Simulation summary

formula  space group  case  experiment  method  remark  theoretical energy gap [eV]
lithium oxide (Li2O)  Fm-3m, #225  +1% [001] uniaxial strain, lateral dimensions fixed  unstrained Li2O (Fm-3m): band gap 8.0 eV (single crystal)  r²SCAN  -  5.7
MgAg2SiS4  I-4, #82  -  -  r²SCAN  -  2.3
CuAgZnSiSTe3  P1, #1  under biaxial strain of +1.6% in the (001) plane, other dimensions fixed  -  DFT-LDA  doubtful: the gap is so narrow that the bands may be crossed or inverted  0.1
ScZrRuCo  P4mm  -2.4% biaxial strain in the (100) plane  -  GGA-PBEsol  -  0.0
NaCl-type gallium nitride  -  under biaxial strain of +4.5% in the (110) plane, other dimensions fixed  unstrained GaN (2H, P63mc): band gap 3.39 eV (direct)  HISS  -  1.7
AuAg5  P4/mmm  -  -  rSCAN  -  0.0
CsZn4BiAs2  P4/mmm, #123  -  -  r²SCAN  -  0.0
V8NiPd3  C2/m, #12  -  -  r²SCAN  -  0.0